Calculated properties

Li₄IrO₄ in #87 by DFT (r2SCAN) → net moment 0.00 μB per atom
Y₄SnN₃ in #194 by DFT (r2SCAN) → net moment 0.00 μB per atom
Ta₄CN₃ in #221 by DFT (r2SCAN) → net moment 0.00 μB per atom
Li₃CuO₃ in #136 by r2SCAN+U → net moment 0.00 μB per atom
Sr₃Pt₄Cd₇ in #71 by DFT (r2SCAN) → net moment 0.00 μB per atom
Ta₃Se in #129 by r2SCAN+rVV10 → net moment 0.00 μB per atom
CaBeO2 in P3121 by DFT (r2SCAN) → net moment 0.00 μB per atom
Ba₅Cr₅O₁₄ in #164 by DFT (r2SCAN) (remark: the magnetic order is undecided) → net moment 0.00 μB per atom